r²SCAN run on monoclinic Mg₆Ag₅Zn (P2/m, no. 10) finished: imaginary part of the interband dielectric function at 0.5 eV = 47, imaginary part of the interband dielectric function at 0.75 eV = 29, imaginary part of the interband dielectric function at 1 eV = 16, imaginary part of the interband dielectric function at 1.25 eV = 16, imaginary part of the interband dielectric function at 1.5 eV = 21, imaginary part of the interband dielectric function at 2 eV = 21
r²SCAN run on ZrSi2-type LuGe₂ finished: calculated bandgap energy = 0.00 eV [measured: band gap 0 eV (ZrSi2 type, a metal, no gap)]
r²SCAN run on monoclinic K₄ReO₄ (C2/m, no. 12) finished: K 3p electron count per atom (filled states) = 5.9, band center ε_3p − E_VBM of occupied K states = -15.13 eV, Re 5d electron count per atom (filled states) = 4.6, band center ε_5d − E_VBM of occupied Re states = -4.42 eV, O 2p electron count per atom (filled states) = 5.0, band center ε_2p − E_VBM of occupied O states = -4.34 eV
r²SCAN run on NH4GaBP2O8(OH) (P21/c) finished: electron DOS mass mde = 0.53 m_e, effective DOS Nc (T = 300 K) = 9.6e+18 cm⁻³, E_CB2 − E_CB1 = 1.41 eV, effective mass (holes) = 4.2 m_e, mh* (DOS) = 12 m_e, NV (300 K) = 1e+21 cm⁻³